{"formula": "hydroxylated anatase TiO2(001), with 4.7 terminal OH per nm²", "case": "reaction OH* + AcOH → OAc* + H2O (surface group's replacement), 1.28 nm² cell", "xc": "rev-vdW-DF2//r2SCAN+rVV10", "remark": "not checked against measurements; a higher saddle may lie on the way; the saddle covers only a later part of the step", "barrier height referenced to the adsorbed state [eV]": 0.42, "energy of the transition state above the separated reactants [eV]": -0.46, "maximum uphill energy along the full pathway through desorption, from any state to any later one [eV]": 0.92}
{"formula": "α-Al₂O₃", "sg": "R3̄c, rhombohedral", "case": "interstitial Ta atom, spin-polarized, total moment 1 μB at charge state 0 and 2 μB at charge state -1, not the lowest-energy structure but a metastable one at charge state 0", "xc": "DD-r2SCAN", "remark": "one charge is never the lowest (negative U); the spin is unsure; one vibration describes it poorly; the carrier changes its orbital on the way; from an extrapolated curve; such barriers missed their lab check, and real ones can be far lower", "classical thermal barrier for electron capture from the 1D configuration-coordinate model, starting charge state 0 [eV]": 0.19, "electron capture barrier from Marcus theory (initial charge state 0) [eV]": 0.05}